Calculated properties

We ran r2SCAN+rVV10 on a Si atom (bonded to 2 N and 2 C) of intact adsorbed SiMe2(NMe2)2 on bare monoclinic-phase HfO2 (-111) substrate (surface coverage 0.76 nm⁻²) (remark: at best metastable, as a reacted form is lower) and found that its Si-N bond length (min) is 1.80 Å, its longest Si–N bond is 1.82 Å, its Si-C bond length (min) is 1.85 Å, its longest Si–C bond is 1.88 Å and its height above the topmost non-hydrogen atom of the adsorbate-free surface is 2.3 Å.
When a Si atom (in C6H19N2Si, which has no bond to the surface; bonded to 2 N and 2 C) of reacted SiMe2(NMe2)2 (turned into C6H19N2Si (with H from the slab, with no bond to the surface)) on hydroxylated anatase TiO2(001) at a terminal OH coverage of 4.7 nm⁻² (surface coverage 0.78 nm⁻²) is calculated with r2SCAN+rVV10 (remark: the real surface's full reconstruction is left out; other products may be lower), the Si-N bond length (min) is 1.69 Å, the longest Si–N bond is 1.86 Å, the Si-C bond length (min) is 1.85 Å, the longest Si–C bond is 1.86 Å and the height above the topmost non-hydrogen atom of the adsorbate-free surface is 3.2 Å.